Q: What does HSE06 give for lead hafnate (PbHfO3) (Amm2, orthorhombic)?
A: The formation energy is -2.6 eV/atom.

Task: estimate the r2SCAN+rVV10 result for Ge2PoI2 (R3m, rhombohedral).
Answer: calculated band gap 0.8 eV

Q: What does r2SCAN+rVV10, from the Fermi surface give for Cs2PtGe (Cmcm)?
A: The mean plasma frequency is 1.38 eV.

Q: What does r2SCAN+rVV10 give for MgHgCd2Te4 (C2, monoclinic) (remark: without LO-TO splitting)?
A: The highest zone-center phonon frequency is 252 cm-1.

Q: What does r2SCAN+rVV10 give for Li2CdSe2 (R3m, rhombohedral)?
A: The volume is 22 Å³/atom.

Task: estimate the r2SCAN+rVV10 result for PtSi3P2 (P1, triclinic).
Answer: formation energy -0.5 eV/atom

Q: What does r2SCAN+rVV10 give for Li5Pt2 (Cmmm, orthorhombic)?
A: The net magnetic moment is 0.0 μB/atom.

Q: What does isotropic Eliashberg theory in PBEsol give for La6InGa (P4/mmm, tetragonal)?
A: The superconducting temperature by isotropic Eliashberg theory is 11.1 K.

Q: What does r2SCAN give for AcVO4 (I4_1/amd, tetragonal)?
A: The volume is 16 Å³/atom.

Task: estimate the r2SCAN result for phosphorus oxynitride (PON) (P3_2, trigonal).
Answer: volume 11 Å³/atom

Q: What does r2SCAN give for yavapaiite-type BaTi(PO4)2?
A: The density is 3.74 g/cm³, the energy above competing phases is -33 meV/atom and the cohesive energy is 5.99 eV/atom.

Task: estimate the G0W0@r2SCAN result for Mg2ThSiN4 (I-42m) (start: r²SCAN).
Answer: excess of the least direct gap over the band gap by G0W0 from r2SCAN 0.00 eV

Task: estimate the r2SCAN+rVV10 result for Tb5O4I3Cl4 (P3).
Answer: formation energy -3.0 eV/atom

Q: What does HSE06, on the structure from r2SCAN, of the electrons alone, at long wavelengths give for AgC2O2 (C2/m)?
A: The birefringence in HSE06 is 0.668 and the refractive index in HSE06 is 1.952.

Task: estimate the r2SCAN result for Sc2Ni2Sn (P4/mbm, tetragonal).
Answer: share of sunlight that a flat surface absorbs 40 %, plasmonic quality −ε1/ε2 at 633 nm 0.06, reflectance at 633 nm 57 %, transmittance of daylight through a film 10 nm thick 24 %, contrast of the reflectance between polarisations at 633 nm 0 points and ratio of the second-greatest to the greatest of the three principal plasma energies 0.50

Task: estimate the r2SCAN result for ReCoSi (P4/nmm, tetragonal).
Answer: calculated band gap 0.0 eV

Task: estimate the r2SCAN result for KBa3Bi4O12 (R-3m, rhombohedral).
Answer: formation energy -1.8 eV/atom

Q: What does at 0 K, r2SCAN give for lithium cadmium vanadate (LiCdVO4) (Pc, monoclinic)?
A: The largest clamped Pockels coefficient r is 2.14 pm/V, the largest clamped n³r is 13.2 pm/V and the clamped n³r over the permittivity along the field in the best direction is 1.78 pm/V.

Task: estimate the r2SCAN+rVV10 result for Li2CaCeF8 (I-4, tetragonal).
Answer: density 3.96 g/cm³, energy above competing phases -17 meV/atom and cohesive energy 5.24 eV/atom

Q: What does linear response in PBEsol give for ZrNbC2 (P6_3/mmc, hexagonal)?
A: The electron-phonon coupling λ is 1.16.

Q: What does optB86b-vdW give for Bi2ClF (C2/m)?
A: The net magnetic moment is 0.0 μB/atom.

Task: estimate the HSE06 result for stannous tungstate (SnWO4) (C2/c, monoclinic).
Answer: net magnetic moment 0.0 μB/atom

Q: What does PBEsol give for TaMoN (P4/nmm, tetragonal)?
A: The phonon-limited resistivity at 300 K along the best direction is 8.09 μΩ cm, the ratio of the highest to the lowest resistivity by direction is 5.88, the phonon-limited resistivity at 77 K by Ziman's formula is 1.56 μΩ cm, the rise of the phonon-limited resistivity with temperature at 300 K is 0.39 % per K, the Drude lifetime of the electrons at 300 K is 13.6 fs and the plasma energy in PBEsol is 5.68 eV.

Q: What does HSE06 give for caesium tantalate (CsTaO3) (P4mm, tetragonal)?
A: The volume is 18 Å³/atom.